First-principles data

## Y2Hf2O7 (C2/m)
DFT-PBEsol results
elastic Debye temperature θD: 297.1 K

## triclinic Ga6N2P2SbAs (P1, no. 1)
MACE-MPA-0 (machine-learned potential) results
elastic Debye temperature θD: 318.5 K

## tetragonal Y2SbTe (P4/mmm, no. 123)
DFT-HSE06 results
elastic Debye temperature θD: 272.8 K

## Pt2PdGa (P4/mmm)
DFT-PBEsol results
elastic Debye temperature θD: 269.2 K